Calculated properties

H_i defect in amorphous In-Ga-Zn oxide, cation ratio In:Ga:Zn = 2:1:3, charge +1, as a hydroxyl whose O is bonded to Zn at 1.97 Å, Zn at 1.97 Å, Zn at 2.10 Å, with the next O 1.89 Å from H | r2SCAN (remark: a learned potential made the glass; this method's wavenumbers just missed their lab check) | ν_O-H (harmonic): 3353 cm⁻¹ | d(O–H): 0.986 Å | H Bader charge: 0.62 e